[HSE06] hexagonal Hf2GeN (P6_3/mmc), O dopant on a N site, 1 in 8: DOS within ~0.4 eV of EF = 0.339 states/eV per atom
[r2SCAN] cubic Rh3Pt (Pm-3m), Fe dopant on a Rh site, 1 in 24: lattice parameter a = 3.834 angstrom, average distance from the dopant site to its 12 nearest neighbors = 2.694 angstrom, per-atom volume change ΔV/V0 = -0.107 %
[HSE06] YWN3 (Pm), Si substituting for N (site 2 of 3), 1 in 21: calculated maximum bandgap in the neighbourhood of the Fermi energy = 0.569 eV, calculated HOMO-LUMO energy gap ΔEHL = 0.000 eV
[r2SCAN] monoclinic PtSbAs (P2_1/c), (001) slab, 6.3 Å film: calculated band gap = 0.00 eV
[PBEsol+DMFT] rhombohedral IrCo (R-3m): long-time d-shell moment in the paramagnet (maximum over sites) = 0.733 μB, maximum equal-time d-shell moment = 1.620 μB, quasiparticle mass renormalization = 1.883
[r2SCAN+rVV10] hexagonal WNi7 (P-6m2), Mn dopant on a Ni site (site 3 of 3), 1 in 21: electron spin polarization in an energy window around EF = -24.08 %, largest single-site spin moment (m_max) = 3.363 μB
[PET-OMat-S (machine-learned potential)] tetragonal Ca2HfPt7P3 (I-4m2), neutral antisite Ca on the Pt sublattice (site 3 of 4), 26-atom cell, from the pure elements: ΔEf = 1.60 eV
[r2SCAN+rVV10] hexagonal Zr3Ni4Si2 (P-62m), (10-10) slab, 10.9 Å film: electron work function = 3.89 eV
[HSE12s] rhombohedral Fe2Co2Ni (R3m), (11-20) slab, 4.9 Å film (remark: doubtful: it includes the strain energy of another functional's geometry): surface energy γ = 1.58 J/m2
[SevenNet-l3i5 (machine-learned potential)] orthorhombic AuCu4MgZn3 (Fmm2): transverse acoustic velocity vT in polycrystalline form = 1.517 km s⁻¹, elastic Debye temperature θD = 212.1 K
[PBEsol] orthorhombic MnSe (Amm2): largest single-site spin moment (m_max) = 3.621 μB
[PBEsol] PdNi, (001) film, about 9 Å thick ({311} on the underlying cubic axes), with Pt for the outermost Pd: DOS within ~0.2 eV of EF = 1.510 states/eV per atom, electron spin polarization in an energy window around EF = -60.58 %, largest single-site spin moment (m_max) = 0.791 μB
[HSE06] B2 IrAl (Pm-3m), Au substituting for Al, 1 in 16: ΔE_sub = 3.26 eV
[PBEsol] tetragonal HgP2 (P4_32_12), (001) slab, 19.6 Å film: calculated band gap = 1.25 eV
[EV93] orthorhombic TlMnCl3 (Pnma): magnetization M = 1.00 μB/atom
[EAM (force field)] rhombohedral Ag3Cu2 (R-3m): B0 = 112 GPa